Computed values

MoS2 (P6_3/mmc), 2H structure, tensile strain applied along [10-10], other strain components free to relax
functional: r2SCAN+rVV10
gap between the layers (at 27.5% tensile strain): 3.026 Å
gap between the layers (at 30% tensile strain): 3.022 Å